Computed values

1. ilmenite-type ZnGeO3 (R-3), at 600 K: r2SCAN phonon frequency below which 50% of the heat is carried 75 1/cm, phonon frequency below which 90% of the heat is carried 249 1/cm
2. Na2NiFeF7 (Imma): r2SCAN+U and HSE06 frequency of the strongest IR mode 507 1/cm, intensity of the strongest IR band 509 km/mol, sum of IR intensities 2619 km/mol, highest polar LO phonon frequency 611 1/cm
3. BaGeNi2 (Pmmn, no. 59): r2SCAN Ba phonon band center 75 1/cm, Ni phonon band center 174 1/cm, Ge phonon band center 168 1/cm
4. HgCd3Te4 (I-42m): HSE06 + SOC thermopower S (undoped, T = 600 K) -510 μV K⁻¹, thermopower S (undoped, T = 900 K) -332 μV K⁻¹